RuCrSr2O6 in #148 by PBE -> net magnetic moment 0.00 μB/atom
TlMn2AsTe in #129 by r2SCAN+rVV10 -> largest atomic moment 3.98 μB, magnetisation 0.00 T, lead of parallel spins over the best other order -380 meV per magnetic atom